An N atom (in C9H17HfN2O3; bonded to 2 C and Hf; accepting an H bond from O; one of 2 alike) of the adsorbed product of the step O-Hf(C5H5)(NMe2)2* + O3 → O-Hf(C5H5)(NMe2)(NMeCH2-OOOH)* (earlier: HfCp(NMe2)3 binds at O-H and loses NMe2 as HNMe2) on α-cristobalite SiO2(101) surface with 4.9 single silanol groups per nm² (coverage 0.61 per nm²) was studied in r2SCAN ΔSCF on r2SCAN+rVV10 geometries (remark: not checked against measurements; the product may have lower forms), where its BE(N 1s) − BE(N 1s of N bound to 2 C and one Hf in gas-phase HfCp(NMe2)3) equals 0.68 eV, its initial-state N 1s binding-energy shift vs. N bound to 2 C and Hf in gas-phase CpHf(NMe2)3 equals 1.17 eV and its N 1s binding energy shift due to final-state effects (reference: N attached to 2 C and one Hf in an isolated CpHf(NMe2)3 molecule) equals -0.49 eV.

An N atom (bonded to 6 Ti at 1.91 to 2.47 Å; 2.2 Å from the defect's centre; 1.8 Å into the electrode from the electrode's outer plane against the amorphous HfO2) at interstitial O (3.2 Å into the electrode from the electrode's outer plane against the amorphous HfO2) in a stack of amorphous HfO2 and amorphous SiO2 between TiN(001) electrodes with 1.7 more O per nm² was studied in LAK ΔSCF on r2SCAN geometries (remark: atoms' shifts narrowly missed their lab check; one small model of the interface), where its N 1s core-level shift relative to the same atom in the defect-free structure equals -0.77 eV.

Interstitial B in BN [F-43m] (charge +1, atom: N with 4 B at 1.43 to 1.63 Å, 1.4 Å from the defect) was studied in PBEsol ΔSCF on r2SCAN geometries (remark: such values missed their lab check), where its N 1s core-level shift relative to the perfect crystal equals 0.89 eV.

Within PBEsol ΔSCF on r2SCAN+rVV10 geometries, an N atom (bonded to 2 C and Si, and to Al of the surface) of intact adsorbed SiMe3(NMe2) on adsorbate-free Al(111) (coverage 0.91 per nm²) (remark: not checked against measurements; the hole is probably overscreened in this small cell) is found to have a shift in nitrogen 1s binding energy, after adding the work function of the surface without adsorbate, from that of N bonded to 2 C and one Si in N,N-dimethyltrimethylsilylamine vapour of 0.40 eV.

Within PBEsol ΔSCF on r2SCAN+rVV10 geometries, an N atom (bonded to C and N, and to Ru of the surface) of intact adsorbed 1,2,4-triazole on adsorbate-free Ru(0001) (coverage 0.99 per nm²) (remark: not checked against measurements) is found to have a core-level N 1s binding-energy shift (relative to N bonded to C and N in gaseous triazole, after adding the adsorbate-free surface's work function) of -1.72 eV.

C on Si's site next to a vacancy of N in beta-Si3N4 [P63/m] (charge +3, on the N site with 3 Si at 1.73 Å, atom: N with 1 C at 1.40 Å and 2 Si at 1.82 to 1.84 Å, 1.4 Å from the defect) was studied in HSE06 ΔSCF on r2SCAN geometries (remark: such values missed their lab check), where its N 1s binding energy shift with respect to the corresponding site in the pristine bulk equals 2.67 eV and its N 1s BE shift referenced to the mean over N sites in the pristine host equals 2.77 eV.

An N atom (in C8H24N4Ta; bonded to 2 C and Ta; one of 3 alike) of reacted Ta(NMe2)5 (split into C6H18N3Ta (on Si) and 2 × C2H6N (on Si)) on bare Si(100), with buckled dimers (p(2×2)) (coverage 0.85 per nm²) was studied in r2SCAN ΔSCF on r2SCAN+rVV10 geometries (remark: not checked against measurements; other products may be lower), where its core-level N 1s binding-energy shift (relative to N bonded to 2 C and Ta in gaseous Ta(NMe2)5, the mean over its unlike such atoms) equals 1.49 eV, its initial-state part of the N 1s shift (relative to N bonded to 2 C and Ta in gaseous Ta(NMe2)5, the mean over its unlike such atoms) equals 2.97 eV and its final-state (screening) part of the N 1s shift (relative to N bonded to 2 C and Ta in gaseous Ta(NMe2)5, the mean over its unlike such atoms) equals -1.48 eV.

An N atom (bonded to 2 C, and to Al of the surface) of intact adsorbed imidazole on amorphous Al2O3 surface at a coverage of 7.2 OH per nm² (coverage 0.90 per nm²) was studied in r2SCAN ΔSCF on r2SCAN+rVV10 geometries (remark: not checked against measurements; one small patch, and a learned potential made the glass; the surface is metastable, as it has a lower form), where its core-level N 1s binding-energy shift (relative to N bonded to 2 C in gaseous imidazole) equals 1.15 eV, its initial-state part of the N 1s shift (relative to N bonded to 2 C in gaseous imidazole) equals 2.17 eV and its final-state (screening) part of the N 1s shift (relative to N bonded to 2 C in gaseous imidazole) equals -1.02 eV.

Within RPBE ΔSCF on r2SCAN+rVV10 geometries, an N atom (in C8H24N4Ta; bonded to 2 C and Ta, and to Mo of the surface; N-C 1.46 to 1.47 Å, N-Ta 2.15 Å, N-surface Mo 2.27 Å) of reacted Ta(NMe2)5 (split into C8H24N4Ta (on Mo) and C2H6N (on Mo)) on adsorbate-free Mo(110) (coverage 0.89 per nm²) (remark: not checked against measurements; other products may be lower) is found to have a N 1s binding energy shift relative to the average over inequivalent N atoms bonded to 2 C and Ta in gas-phase Ta(NMe2)5, with the work function of the adsorbate-free surface added of 0.61 eV.

N on the O site paired with an O monovacancy in HZO [Pc] (polar orthorhombic phase, Hf and Zr in alternate (001) planes, charge -1, on the O site with 2 Hf at 2.12 to 2.24 Å and 2 Zr at 2.15 to 2.26 Å and the O site with 2 Hf at 2.13 to 2.25 Å and 2 Zr at 2.13 to 2.26 Å, atom: N with 2 Hf at 2.08 to 2.13 Å, 2 Zr at 2.11 to 2.23 Å and 3 O at 2.59 to 2.70 Å, part of the defect) was studied in HSE06 ΔSCF on r2SCAN geometries (remark: such values missed their lab check), where its N 1s XPS chemical shift vs. N on the O site (q = -1) equals 0.10 eV.

An N atom (bonded to H and 2 C) of intact adsorbed imidazole on adsorbate-free Cu(111) (coverage 1.14 per nm²) was studied in RPBE ΔSCF on r2SCAN+rVV10 geometries (remark: not checked against measurements; the hole is probably overscreened in this small cell; a charge-transfer final state, so the main line may lie higher), where its core-level N 1s binding-energy shift (relative to N bonded to H and 2 C in gaseous imidazole, after adding the adsorbate-free surface's work function) equals -0.40 eV.

An N atom (in N2; bonded to N) of reacted N2O (split into N2 (on Ir) and O (on Ir)) on adsorbate-free Ir(111) (coverage 0.98 per nm²) was studied in r2SCAN ΔSCF on r2SCAN+rVV10 geometries (remark: not checked against measurements; other products may be lower), where its N 1s XPS chemical shift referenced to N bonded to N in gas-phase N2O, with the work function of the surface without adsorbate added equals -4.00 eV, its initial-state component of the N 1s binding-energy shift with respect to N bonded to one other N in the free N2O molecule (vacuum-referenced by adding the adsorbate-free surface's work function) equals 0.70 eV and its final-state contribution ΔE_final to the N 1s BE shift from N bonded to a neighboring N in gaseous N2O (vacuum-referenced by adding the adsorbate-free surface's work function) equals -4.70 eV.

An N atom (bonded to 2 C and Si, and to Rh of the surface; one of 2 alike) of intact adsorbed SiH(NMe2)3 on bare Rh(111) (coverage 1.01 per nm²) was studied in r2SCAN ΔSCF on r2SCAN+rVV10 geometries (remark: not checked against measurements; partly dissociated, with a bond stretched by over 18%; at best metastable, as a reacted form is lower), where its N 1s core-level shift (CLS) referenced to N with 2 C and one Si as bonded neighbors in the free SiH(NMe2)3 molecule, corrected by adding the work function of the adsorbate-free surface equals -0.41 eV, its initial-state part of the N 1s shift (relative to N bonded to 2 C and Si in gaseous SiH(NMe2)3, after adding the adsorbate-free surface's work function) equals 2.61 eV and its final-state (screening) part of the N 1s shift (relative to N bonded to 2 C and Si in gaseous SiH(NMe2)3, after adding the adsorbate-free surface's work function) equals -3.02 eV.

An N atom (in C6H18N3Si; bonded to 2 C and Si, and to Co of the surface; one of 2 alike) of reacted SiH(NMe2)3 (split into C6H18N3Si (on Co) and H (on Co)) on adsorbate-free Co(0001) (coverage 1.19 per nm²) was studied in RPBE ΔSCF on r2SCAN+rVV10 geometries (remark: not checked against measurements; other products may be lower), where its N 1s core-level shift (CLS) referenced to N with 2 C and one Si as bonded neighbors in the free SiH(NMe2)3 molecule, corrected by adding the work function of the adsorbate-free surface equals -0.15 eV.

Within PBEsol ΔSCF on r2SCAN+rVV10 geometries, an N atom (bonded to 2 C and Hf, and to Hf of the surface; N-C 1.47 to 1.48 Å, N-Hf 2.30 Å, N-surface Hf 2.45 Å) of intact adsorbed Hf(NMe2)4 on fluorinated m-HfO2(-111) slab with 18.3 F atoms per nm² of surface (coverage 0.76 per nm²) (remark: not checked against measurements; the surface is metastable, as it has a lower form; a bond of the surface opens) is found to have a core-level shift (CLS) of N 1s referenced to the N atom with 2 C and one Hf as nearest neighbors in an isolated Hf(NMe2)4 molecule of 1.82 eV.

Al on the Si site paired with an O monovacancy in sinoite (disilicon dinitride oxide) (charge -1, atom: N with 2 Si at 1.69 Å and 1 Al at 1.85 Å, 1.9 Å from the defect) was studied in r2SCAN ΔSCF (remark: such values missed their lab check), where its N 1s core-level shift relative to the perfect crystal equals -1.57 eV, its initial-state term of ΔE_B(N 1s) (defective minus perfect crystal) equals -1.46 eV and its final-state relaxation contribution to the N 1s BE shift from the perfect-lattice value equals -0.11 eV.